Computed values

Q: What does HSE06 hybrid DFT give for C_{Si}-N_{i} in Si (silicon) (charge 0, spin 1/2, about C1 symmetry, nucleus: Si with 4 Si at 2.35 to 2.37 Å, 5.09 Å from the atom with the most spin) (remark: the isotropic part lacks core polarization)?
A: The ²⁹Si A-tensor principal component of least magnitude is -32.0 MHz, the intermediate-magnitude principal value of the ²⁹Si hyperfine tensor is -32.2 MHz and the largest-magnitude principal component of A(²⁹Si) is -38.2 MHz.

Q: What does HSE06 hybrid DFT give for interstitial N next to interstitial O in 4H-SiC (P63mc) (4H polytype, charge +2, spin 1/2, about Cs symmetry, nucleus: Si with 4 C at 1.85 to 1.90 Å, 2.77 Å from the atom with the most spin, mean of 2 alike) (remark: the isotropic part lacks core polarization)?
A: The ²⁹Si A-tensor principal component of least magnitude is -44.1 MHz, the intermediate-magnitude principal value of the ²⁹Si hyperfine tensor is -44.4 MHz and the largest-magnitude principal component of A(²⁹Si) is -68.5 MHz.